| compound | space group | case | functional | remark | result | experimental value |
|---|---|---|---|---|---|---|
| a-SiBCN containing 8 at.% H (Si28B24N54C8H10 cell) | - | reaction Si-N + H2O → Si-OH + H-N of one molecule with one Si-N bond, minimum over the sampled bonds of this type | r2SCAN on r2SCAN+rVV10 geometries | barely checked against measurements; the glass is a bond-switching model; this glass's gap and easiest reactions may be those of defects; probably about 0.2 eV too low, to judge by coupled cluster on molecules; the molecule may have easier ways to react | transition state energy ETS (referenced to the free gas and pristine glass) -0.44 eV | - |
| P21/c Hf0.5Zr0.5O2 with 6.25% of the cations replaced by Ni, charge-balanced by O vacancies at 3.12% site concentration | - | fully relaxed, single Hf15Zr15Ni2O62 SQS | DFT-r2SCAN | not checked against measurements | tr(ε∞)/3 4.65 | - |
| gas-phase dissociative electron attachment e⁻ + Sn(NEtMe) → Sn⁻ + NEtMe | - | - | r2SCAN-D4//ωB97X-D3(BJ) | not checked against measurements | thermochemical threshold at 0 K 1.04 eV | - |
| reaction [Au(H2O)2]⁺ + C5H7O2⁻ ⇌ [Au(C5H7O2)(H2O)] + H2O in water | - | ligand, in any protonation state: acetylacetonate | ωB97M-V/C-PCM//B3LYP-D4 with no outer waters | the same calculation in ωB97M-V/SMD missed its lab check | log10 of the complex formation constant at 25 °C 23.5 | - |
| (0001)-oriented β-Si3N4 with surface concentrations of 6.0 × 10¹⁴ NH2/cm² and 6.0 × 10¹⁴ NH/cm² | - | adsorbed product of the step N-ZrCl3* + NH3 → N-ZrCl2(NH2)* + HCl (earlier: ZrCl4 binds at N-H and loses Cl as HCl), at a coverage of 0.67/nm² | r2SCAN on r2SCAN+rVV10 geometries | the product may have lower forms | change in the vacuum energy level from the adsorbate-free to the adsorbate-covered surface 1.32 eV | - |
| dizirconium silicide | I4/mcm, no. 140 | randomly placed Si vacancies, defect-to-lattice-site ratio 6.2:100, corresponding to 19% of the silicon positions | r2SCAN on PBEsol geometries | - | approximate Zr share of the projected DOS at the Fermi level 97 %; approximate Si share of the projected DOS at the Fermi level 3 % | - |
| TiN(100) (clean surface) | - | surface Ti atom (bonded to 5 N, and to 2 C of the adsorbate; 0.1 Å below the adsorbate-free surface's top heavy atom) beside intact adsorbed benzaldehyde, at a coverage of 0.86/nm² | RPBE ΔSCF on r2SCAN+rVV10 geometries | its lab check passed, but had no case like this | ΔEB(Ti 2p3/2) relative to the substrate line 0.14 eV | - |
| SiBr2(a) → SiBr(a) + Br(a) on Si-terminated C54-TiSi2(111) with 17.6 atoms/nm² of predeposited Si | - | periodic surface cell of 1.36 square nanometres | harmonic transition-state theory on optB88-vdW//rev-vdW-DF2 | the same calculation in rev-vdW-DF2 missed its lab check on clean surfaces' barriers; the surface itself rearranges; the layer rearranges into a lower form than its reference; the layer has a lower arrangement that the search missed; the barrier may be far too high, as the path may not begin at the reactant's lowest pose; the search may have missed a lower arrangement of the layer | lg(k_fwd/s⁻¹) at 200 °C 5.5; lg(k_fwd/s⁻¹) at 300 °C 6.7; lg(k_fwd/s⁻¹) at 400 °C 7.6; log10 of the site-normalized backward rate constant in s⁻¹ at unit coverages, 300 °C 2.3 | - |
| O interstitial in amorphous In-Zn-O (In:Zn = 2:1) | - | at a site where it rests at charge 0 as a peroxide ion, with O bonded to In at 2.18 Å, In at 2.28 Å, In at 2.38 Å, In at 2.59 Å, and O bonded to In at 2.23 Å, In at 2.33 Å, In at 2.49 Å, Fermi level at the conduction band minimum, against ½O2 | HISS | a learned potential made the glass; not checked against measurements, and a related check on crystals missed; one site in one model | formation energy at charge 0 1.03 eV; formation energy at charge -2 -1.13 eV | - |
| gas-phase dissociative ionization e⁻ + IrCp(CO)(NH3) → IrCp(NH3)⁺ + CO + 2 e⁻ | - | - | PBE0-D3(BJ)//ωB97X-D3(BJ) | not checked against measurements | thermochemical threshold at 0 K 8.67 eV | - |
| a-Al2O3 (7.2 OH/nm²) | - | surface Al atom (bonded to 5 O, and to Cl of the adsorbate; 2.0 Å below the adsorbate-free surface's top heavy atom) beside intact adsorbed ZrCl4, at a coverage of 0.90/nm² | PBEsol ΔSCF on r2SCAN+rVV10 geometries | its lab check passed, but had no case like this; one small patch, and a learned potential made the glass; the surface is metastable, as it has a lower form; a bond of the surface opens | ΔEB(Al 2p3/2) relative to the substrate line 0.53 eV | - |
| ytterbium-doped AlN, hexagonal BN-like polymorph with planarity enforced, 4.17% cation-site doping | - | fully relaxed, single Al46Yb2N48 SQS | r2SCAN+rVV10 | - | crystal volume per cation-sublattice site 19.90 Å³; c/a axial ratio 1.260 | - |
| reaction IrCp(CO)2(g) + 3/2 Al(CH3)2Cl(g) → IrAl(s) + 1/2 AlCl3(g) + CpH(g) + 3/2 C2H2(g) + 2 CO(g) + 5/2 H2(g) | - | - | rev-vdW-DF2 | this method missed its lab check, putting depositions too far uphill | electronic energy change of the reaction, ΔE 4.35 eV; Gibbs free energy change at 200 °C for gaseous reactants and products each at 1 bar 0.89 eV; Gibbs free energy change at 300 °C for gaseous reactants and products each at 1 bar 0.29 eV; Gibbs free energy change at 400 °C for gaseous reactants and products each at 1 bar -0.30 eV | - |
| zinc blende boron phosphide | - | boron-site carbon, 1 × 10²⁰ cm⁻³ neutral defects, each with 1 unpaired spin | PBEsol (partly with r2SCAN force constants) + T-matrix and Boltzmann transport | the same calculation in r2SCAN missed its lab check; leaves out scattering by the defect's spin or reorientation; from a small supercell, whose images affect the defect strongly; sensitive to a small gap between the defect's levels | kL (T = 300 K, boundary scattering length 20 nm) 32.5 W/m·K; kL (T = 300 K, boundary scattering length 100 nm) 97.5 W/m·K; kL (T = 300 K, boundary scattering length 1000 nm) 249 W/m·K | - |
| Nb | Im-3m | free-standing 1.15 nm thick (111) film, 12 atomic layers | PBEsol on rescaled r2SCAN geometries | not checked against measurements | energy per atom relative to the bulk crystal at 0 K 0.505 eV/atom; excess energy per unit nominal surface area at 0 K 2.60 J/m^2 | - |
| low-density amorphous structure of InGaZnO4 at 4.75 grams per cubic centimetre | - | Ga atom (bonded to 4 O; 2.46 Å from the defect) at interstitial H (charge +1; as a hydroxyl; nearest metals Ga at 2.5 Å, Ga at 2.5 Å, Zn at 2.6 Å, In at 2.9 Å and In at 3.2 Å) | LAK on r2SCAN geometries | such values missed their lab check; a learned potential made the glass; the structure isn't a minimum in HSE06 | ⁷¹Ga NMR quadrupolar coupling parameter C_Q -13.9 MHz | - |
| amorphous SiCN:H with a hydrogen content of 39 at.% (simulation cell Si36N22C28H54) | - | reaction Si-N + HF → Si-F + H-N of one molecule with one Si-N bond, at one 1.77 Å bond picked for a low transition state, with the attacked Si bonded to 1 H and 3 N, and the leaving N to 1 H and 2 Si at angles of 114° and 126° to the bond, in the product | r2SCAN+rVV10 | the glass is a bond-switching model | Si–N distance for the scissile bond (attacked to departing atom) 2.89 Å; r(Si_attacked–F_molecule) 1.64 Å; d(F_molecule–H_transferred) 2.39 Å; distance of the transferred hydrogen atom from the leaving nitrogen atom 1.02 Å | - |
| adatom of S on the S face on free-standing monolayer MoSSe (Janus 2H) | - | - | dielectric-dependent range-separated hybrid r2SCAN | a charge is only barely stable; such values missed their lab check | (+/0) charge transition level above the VBM 0.07 eV; (+/0) charge transition level below the CBM 2.52 eV; ε(+1/0) − E_vac -6.26 eV | - |
| SrHg2 | P6/mmm, no. 191 | - | RPBE | the lattice has imaginary phonons at 295 K in one or more functionals | unit-cell parameter a 5.197 Å; unit-cell edge length c 4.086 Å | a = 4.929, c = 3.869 Å (AlB2 type) |
| the aqueous cleavage of the Ge-Si bond of Ge(OH)3-SiH3 (a cluster model of SiGe) by HF2⁻ | - | 3 further explicit waters, etchant at 1 mol/L, associative path | r2SCAN-D4/SMD//B3LYP-D4 | this method missed its lab check; the change with temperature is unreliable; ωB97M-V's barriers for Ge and SiGe are far above those from measured etch rates | log10 k (Eyring, per bond, k in s⁻¹, 80 °C, 1 M etchant) -9.1 | - |
| amorphous In-Ga-Zn oxide (In:Ga:Zn = 1:1:4) | - | O atom (neighbours Zn at 1.89 Å (which has 3 O), Zn at 2.05 Å (5 O), Zn at 2.06 Å (4 O), Zn at 2.15 Å (4 O); 2.86 Å from the defect) at an O vacancy (charge 0; the missing O was bonded to 4 Zn; nearest metals Zn at 1.7 Å, Zn at 1.8 Å, Zn at 2.0 Å, Zn at 2.1 Å and Zn at 2.8 Å) | r2SCAN with a full core hole | such values missed their lab check; a learned potential made the glass | O K-edge XANES onset shift (same atom, with defect minus without) -0.25 eV; O K-edge NEXAFS centroid shift referenced to the same atom without the defect -0.12 eV | - |
| PtAl | P2_13, no. 198 | free-standing 1.2 nm diameter [100] nanowire, longitudinal transport at 300 K, one 38-atom Al19Pt19 unit per period | DFT-r2SCAN | not checked against measurements | ballistic Landauer conductance 3.34 G₀; ballistic electrical conductance divided by cross-section area 0.229 ×10¹⁵ S/m²; bulk-normalized ballistic conductance per area 1.13; electrical conductivity normalized to the bulk value for the same constant relaxation time 0.452 | - |
| freestanding (110)-oriented tetragonal HfO2 (P42/nmc) thin film with a thickness of 6 cation layers | - | hkl for a 3.6 × 3.6 × 5.2 Å cell, ε_biax = +1.5%, bare, symmetry enforced | r2SCAN on r2SCAN+rVV10 geometries | not checked against measurements; keeps its phase only while its symmetry is held | E_surf (mean of both faces, relative to the equally strained crystal) 2.10 J/m^2; total energy referenced to the zero-strain bulk monoclinic phase (space group P21/c) 746.0 meV per cation; absolute difference in E_vac between the top and bottom surfaces 0.00 eV | - |
| single Sc-for-Al substitution 4.2 Å under the mixed Al–Ni termination of NiAl(110) | - | - | rev-vdW-DF2 | this method missed its lab check on pure metals | substitution energy E_sub (Sc on the Al site, elemental solid reference states) 0.47 eV | - |